Task: estimate the harmonic transition-state theory on RPBE//rev-vdW-DF2 result for the reaction Ru(cymene)(chd)* → Ru(cyclo[CH2CHCHCHCHCH])(cymene)* + H* on Ru(10-15) precovered with 5.9 O per nm² (1.69 nm² cell, chd: 1,3-cyclohexadiene, cymene: p-cymene) (remark: the barrier may be far too high, as the path may not begin at the reactant's lowest pose; the layer rearranges into a higher form than its reference, and a lower one may exist; the search may have missed a lower arrangement of the layer; may be too fast, as any rise to the separated fragments isn't counted).
Answer: base-10 logarithm of the reaction probability per incident gas molecule at 300 °C, if not blocked by the layer -17.1

Task: estimate the harmonic transition-state theory on r2SCAN+rVV10//rev-vdW-DF2 result for the reaction (CH3)3CNH2* → CH3C(CH2)(CH3)NH2* + H* on Ir(111) precovered with 2.9 PF3 per nm² (1.03 nm² cell) (remark: the same calculation in rev-vdW-DF2 missed its lab check on clean surfaces' barriers; any barrier to entering the layer is left out; may be too fast, as any rise to the separated fragments isn't counted).
Answer: base-10 logarithm of the reaction probability per incident gas molecule at 300 °C, if not blocked by the layer 0.0

Task: estimate the harmonic transition-state theory on rev-vdW-DF2 result for N2* → 2 N* on NH-precovered Mo(321) (12.6 NH/nm²) (lateral cell area: 1.11 nm²) (remark: this method missed its lab check on clean surfaces' barriers; the barrier may be too high, as the path starts above the reactants' lowest state; the layer rearranges into a higher form than its reference, and a lower one may exist; any barrier to entering the layer is left out).
Answer: base-10 logarithm of the reaction probability per incident gas molecule at 300 °C, if not blocked by the layer -5.2